Computed values

Within r²SCAN, In2SnTe in I-42d is found to have a bulk modulus of 36 GPa. Within r²SCAN, cubic Fe7Ti in Im-3m is found to have a net moment of 1.93 μB per atom.